Computed values

r2SCAN+rVV10 with HSE06 band edges gives a Te-on-Se antisite in CaSeSrTe (R3m) (in the growth that favours it most) a formation energy with Fermi level in mid gap of -0.03 eV.
r2SCAN+rVV10 gives HgMg3Te4(100) surface (P-43m) (terminated by half a layer of MgHg, with 2 Te beneath, from the bulk band edges) an electron affinity of 5.15 eV.
r2SCAN+rVV10 predicts that a random solid solution of CdSSe (Se fraction 0.75) (P6_3mc) has a mean nearest neighbour distances (Cd–S) of 2.55 Å and a mean nearest neighbour distances (Cd–Se) of 2.64 Å.
r2SCAN+rVV10 predicts that GeO3Sn(110) surface (P2_1/c) (Sn-terminated, with 2 O beneath) has a calculated gap at face of 2.19 eV.
r2SCAN+rVV10 with HSE06 band edges predicts that a P substitutional on Se in GaSe2 (P1) (site 1a at 0.5 0.89 0.24) has a transition level above valence band (0/-1) of 0.14 eV and a transition level below conduction band (0/-1) of 1.46 eV.
r2SCAN gives Fe2GdSi2(103) surface (I4/mmm) (Fe-terminated, with Si beneath) a work function of 3.83 eV.
r2SCAN predicts that orthorhombic ruthenium diboride has a nearest neighbours (B–B) of 1.82 Å and a nearest neighbours (Ru–B) of 2.16 Å.
r2SCAN gives an O substitutional on F adjacent to a Na substitutional on Ca in alpha-calcium difluoride (remark: the host may rearrange around O_F(+2)) a binding energy (positive if they attract) (Na_Ca(0) + O_F(+2) → Na_Ca–O_F(+2)) of 1.26 eV.
r2SCAN predicts that Fe6Ge6Ti(0001) surface (P6/mmm) (terminated by half a layer of Ge, with Ge beneath) has a moment within spheres of topmost atoms (Fe) of 2.68 μB.
r2SCAN gives Na migration by the vacancy mechanism in CdTe (F-43m) (zinc-blende, on Cd's site, paired with a vacancy of Cd, charge -3) (remark: The guest and the vacancy have formal charges of one sign, so they may repel, and be kept together only by the definition; In r2SCAN a form with the empty site further from the guest, or the host further rearranged, lies up to 0.2 eV below the lowest compact form) a migration barrier (in all three dimensions) of 0.95 eV.
HSE06 gives a Li substitutional on Ga adjacent to a C substitutional on O in monoclinic gallium sesquioxide (remark: C_O–Li_Ga(+4) has rearranged away from the named sites) a transition level above valence band (+4/+2) of 2.75 eV and a transition level below conduction band (+4/+2) of 1.43 eV.
r2SCAN predicts that a random solid solution of Cu0.625Ag0.375GaS2 (I-42d) has a volume of 19.6 Å³/atom.